{"compound": "magnesium indium telluride (MgIn2Te4)", "space_group": "I-4, tetragonal", "method": "HSE06+D3", "heat of formation [eV atom⁻¹]": -0.6}
{"compound": "PdSeO4", "space_group": "C2/c", "method": "r2SCAN+rVV10", "heat of formation [eV atom⁻¹]": -0.6}
{"compound": "SrPd5Sb3", "space_group": "Cmcm, orthorhombic", "method": "r²SCAN", "heat of formation [eV atom⁻¹]": -0.6}
{"compound": "Ga2Al2GeO8", "space_group": "C2/m, monoclinic", "method": "r²SCAN", "heat of formation [eV atom⁻¹]": -2.5}
{"compound": "AcTiGe3", "space_group": "P6_3/mmc, hexagonal", "method": "r²SCAN", "heat of formation [eV atom⁻¹]": -0.7}
{"compound": "AgHf8Zr7O32", "space_group": "P1, triclinic", "method": "r²SCAN", "heat of formation [eV atom⁻¹]": -3.5}
{"compound": "orthorhombic thulium orthochromite", "method": "r2SCAN+U", "heat of formation [eV atom⁻¹]": -3.3}
{"compound": "Ti6In2O", "space_group": "Fm-3m, cubic", "method": "r²SCAN", "heat of formation [eV atom⁻¹]": -0.8}
{"compound": "HfZr2Ge2", "space_group": "P4/mbm, tetragonal", "method": "r²SCAN", "heat of formation [eV atom⁻¹]": -0.9}
{"compound": "pyrochlore yttrium iridate", "method": "r2SCAN+rVV10", "heat of formation [eV atom⁻¹]": -2.4}
{"compound": "Ba2Bi", "space_group": "I4/mmm, tetragonal", "method": "r2SCAN+rVV10", "heat of formation [eV atom⁻¹]": -1.0}
{"compound": "CrSi23O48", "space_group": "C2, monoclinic", "method": "r²SCAN", "heat of formation [eV atom⁻¹]": -3.0}
{"compound": "Ni2SnSe3", "space_group": "P-3m1, trigonal", "method": "LDA", "heat of formation [eV atom⁻¹]": -0.4}
{"compound": "ZrV3O9", "space_group": "Cc", "method": "HSE06", "heat of formation [eV atom⁻¹]": -2.7}
{"compound": "TbAuIn2", "space_group": "Cmcm, orthorhombic", "method": "r²SCAN", "heat of formation [eV atom⁻¹]": -0.6}
{"compound": "Bi17In6GaO36", "space_group": "P1, triclinic", "system": "spin polarisation off", "method": "r2SCANh", "heat of formation [eV atom⁻¹]": -1.4}
{"compound": "W2AlSi3", "space_group": "P4mm", "method": "r²SCAN", "heat of formation [eV atom⁻¹]": -0.3}
{"compound": "TiVN", "space_group": "P4/nmm, tetragonal", "method": "r²SCAN", "heat of formation [eV atom⁻¹]": -1.3}
{"compound": "D0a NbPt3", "method": "r²SCAN", "heat of formation [eV atom⁻¹]": -0.7}
{"compound": "Mo32TeS63", "space_group": "P3m1, trigonal", "method": "r2SCAN+rVV10", "heat of formation [eV atom⁻¹]": -1.0}
{"compound": "Li6Al", "space_group": "R-3m, rhombohedral", "method": "r²SCAN", "heat of formation [eV atom⁻¹]": -0.1}
{"compound": "Be8Al8MoSi7N24", "space_group": "P1, triclinic", "method": "r²SCAN", "heat of formation [eV atom⁻¹]": -1.3}
{"compound": "γ-gallium selenide", "method": "r2SCAN+rVV10", "heat of formation [eV atom⁻¹]": -0.7, "experiment": "GaSe (phase not stated): formation enthalpy -35 kcal/mol (298 K, combustion calorimetry)"}
{"compound": "Er3CuAl3Ge2", "space_group": "P-62m, hexagonal", "method": "r²SCAN", "heat of formation [eV atom⁻¹]": -0.7}
{"compound": "Ti3Al7", "space_group": "Cmmm", "method": "r²SCAN", "heat of formation [eV atom⁻¹]": -0.4}
{"compound": "Th5Rh2", "space_group": "C2/c", "method": "r²SCAN", "heat of formation [eV atom⁻¹]": -0.5}
{"compound": "KAg3Ga20S32", "space_group": "I-42m, tetragonal", "method": "HSE06", "heat of formation [eV atom⁻¹]": -0.8}
{"compound": "Ta5VC6", "space_group": "C2/m", "method": "r2SCAN+rVV10", "heat of formation [eV atom⁻¹]": -0.7}
{"compound": "MgSn7(SCN)8F8", "space_group": "Cm, monoclinic", "method": "HSE06+D3", "heat of formation [eV atom⁻¹]": -0.6}
{"compound": "Ba8AlRh7F40", "space_group": "P-1, triclinic", "method": "r²SCAN", "heat of formation [eV atom⁻¹]": -3.0}
{"compound": "YMgZn17", "space_group": "R3m", "method": "r2SCAN+rVV10", "heat of formation [eV atom⁻¹]": -0.2}
{"compound": "Ti10CoSnSb4", "space_group": "I422, tetragonal", "method": "r²SCAN", "heat of formation [eV atom⁻¹]": -0.5}